With PET-OMat-S (machine-learned potential), we obtain for a neutral vacancy on the tellurium sublattice (next to 2 Ti and 1 Zr) in a sheet of ordered Zr0.25Ti0.75Te2 (36-atom cell, from the pure elements) a formation energy E_f of 1.52 eV. Calculations on a neutral In vacancy (site 2 of 2) in In2BiSbTe4 [P2/m] (32-atom cell) with DFT (LDA) yield a calculated E_LUMO − E_HOMO of 0.000 eV. With DFT-r2SCAN, we obtain for a neutral vacancy on the silver sublattice (5-fold site) in tetragonal Ca2Ag3AlSn4 [P-4m2] (30-atom cell) an average nearest-neighbor outward relaxation at the defect site of -0.162 Å and a maximum host-atom displacement of 0.338 Å. Calculations on a neutral vacancy on the silicon sublattice (next to 4 Si) in trigonal ordered Ge2.5Si2.5C [P3m1] (36-atom cell, from the pure elements) with DFT-r2SCAN (remark: doubtful) yield a formation energy E_f of 2.71 eV.